Simulation summary

| compound | space group | case | functional | remark | result |
|---|---|---|---|---|---|
| cubic intermetallic NbCu5 | F-43m, cubic | - | MACE-MPA-0 (machine-learned potential) | - | modulus of rigidity (Hill average) 57.71 GPa; Young's modulus (Voigt–Reuss–Hill average) 152.9 GPa; elastic constant C11 207.2 GPa; elastic constant C12 115.0 GPa; elastic constant C44 67.09 GPa; Poisson's ratio (Hill) 0.325 |
| monoclinic Sc2GeSe4 | C2/m, monoclinic | - | PET-MAD-S 1.6 (machine-learned potential) | - | modulus of rigidity (Hill average) 29.11 GPa; Young's modulus (Voigt–Reuss–Hill average) 73.27 GPa; Poisson's ratio (Hill) 0.259; polycrystalline longitudinal elastic wave velocity vl 4.391 km/s; transverse elastic wave velocity in the polycrystal 2.506 km/s; Debye temperature from elastic constants 285.5 K |
| rhombohedral RbBaSrTlI6 | R3, rhombohedral | - | PET-OMAD-S+D3(BJ) (machine-learned potential) | doubtful: it relaxed to a cell whose proportions differ from the given one's by over 8% | modulus of rigidity (Hill average) 2.57 GPa; Young's modulus (Voigt–Reuss–Hill average) 7.27 GPa; elastic constant C11 24.19 GPa; elastic constant C12 21.39 GPa; elastic constant C13 11.79 GPa; elastic constant C33 11.61 GPa |
| trigonal Cs2AgRhCl6 (cesium silver rhodium chloride) | P-3m1, trigonal | - | PET-OMAD-S (machine-learned potential) | - | modulus of rigidity (Hill average) 4.09 GPa; Young's modulus (Voigt–Reuss–Hill average) 10.65 GPa; elastic constant C11 23.88 GPa; elastic constant C12 6.58 GPa; elastic constant C13 1.29 GPa; elastic constant C33 17.23 GPa |
| tetragonal CdHgZn2Te4 (cadmium mercury zinc telluride) | P-42m, tetragonal | - | PBE0 | - | modulus of rigidity (Hill average) 19.17 GPa; Young's modulus (Voigt–Reuss–Hill average) 50.27 GPa; elastic constant C11 60.16 GPa; elastic constant C12 35.83 GPa; elastic constant C13 36.41 GPa; elastic constant C33 61.39 GPa |
| tetragonal BaNbNO2 | P4mm, tetragonal | - | PET-OMAD-S (machine-learned potential) | - | modulus of rigidity (Hill average) 77.35 GPa; Young's modulus (Voigt–Reuss–Hill average) 190.2 GPa; elastic constant C11 296.6 GPa; elastic constant C12 106.4 GPa; elastic constant C13 76.20 GPa; elastic constant C33 104.7 GPa |
| PbCd2ZnSe4 | Pm | - | SevenNet-0 (machine-learned potential) | - | modulus of rigidity (Hill average) 8.83 GPa; Young's modulus (Voigt–Reuss–Hill average) 24.70 GPa; Poisson's ratio (Hill) 0.399; polycrystalline longitudinal elastic wave velocity vl 3.064 km/s; transverse elastic wave velocity in the polycrystal 1.258 km/s; Debye temperature from elastic constants 136.0 K |
| rhombohedral tellurium(VI) oxide | R-3c, rhombohedral | at 6 gigapascals | PET-OMAD-S (machine-learned potential) | - | modulus of rigidity (Hill average) 89.93 GPa; Young's modulus (Voigt–Reuss–Hill average) 217.1 GPa; elastic constant C11 217.2 GPa; elastic constant C12 24.01 GPa; elastic constant C13 103.5 GPa; elastic constant C33 258.1 GPa |